Computed values

Calculations on Co3Ni5 (Pmm2) with PBEsol+DMFT yield a largest persistent d-electron local moment in the paramagnet of 1.000 μB and an instantaneous d-shell moment (maximum over sites) of 1.665 μB.
With HSE06, we obtain for the neutral point defect V$_{Si}$ (next to 3 Ge and 1 Si) in trigonal ordered Si$_{0.5}$Ge$_{0.25}$Sn$_{0.25}$ (P-3m1) (32-site supercell, all Δμ = 0 relative to the elemental phases) (remark: doubtful: it includes the strain energy of another functional's geometry) an E$_{form}$ of 2.85 eV.